Computed values

crystal; symmetry; case; functional; remark; result
In2Ga6Se7S; No. 8; -; vdW-DF3-opt1; -; calculated bandgap energy 0.7 eV
Ti4MoN4(1 0 0) surface; No. 87; thickness t = 9.9 Å; HISS; doubtful: it includes the strain energy of another functional's geometry; E_surf 2.6 J m-2
Pt3Cu4; C2/m; (100) surface, 10.4 Å film; r²SCAN+SOC; -; near-Fermi-level density of states (DOS, window half-width ≈ 0.2 eV) 0.632 states/eV per atom
CuGeAsS(11-20) surface; No. 160; thickness t = 9.6 Å; HSE12s; -; ionisation energy 5.6 eV
Au3Cu2; -; film, in (001) orientation,, ~13 Å thick ({111} of the parent tetragonal lattice), outermost Au replaced by Pd; HSE06; -; calculated bandgap energy 0.0 eV
InAl5As6; No. 146; neutral As vacancy (site 1 of 4), 24-atom supercell; PBEsol; doubtful; calculated max. energy gap near EF 0.390 eV
TbIr3B2; P6/mmm; Ga substituting for B, 1 in 12; PBEsol; -; "lattice constant a 5.412 angstrom; unit-cell edge length c 3.178 angstrom; ⟨dNN⟩ (dopant site, 6-fold coordination) 2.480 angstrom; relative change in mean atomic volume 2.068 %"
Ba3SrMg4; P4/mmm; neutral Mg vacancy (8-fold site), 32-atom cell, from the pure elements; PET-OMAD-S (machine-learned potential); -; E_form 0.3 eV
Nb2Pt3S6Se4; No. 156; Ta substituting for Nb (next to 6 S), sublattice concentration 1/6; r²SCAN+rVV10; -; "lattice constant a 3.538 angstrom; ⟨dNN⟩ (dopant site, 6-fold coordination) 2.487 angstrom; relative change in mean atomic volume 0.377 %"
ScIr3B2; No. 191; Mg substituting for Sc, x_Mg = 25%; r2SCAN; doubtful: the cells may differ in a second way, such as a distortion that only some of them made, so their differences needn't come from the stated change; near-Fermi-level density of states (DOS, window half-width ≈ 0.4 eV) 0.256 states/eV per atom
Ti4GaC2; No. 63; neutral Ga-on-C antisite defect, 42-atom supercell; PBEsol; -; near-Fermi-level density of states (DOS, window half-width ≈ 0.4 eV) 0.544 states/eV per atom
Pd2AsTe(0 1 0) surface; No. 14; thickness t = 9.7 Å; r2SCAN; -; vacuum work function 5.0 eV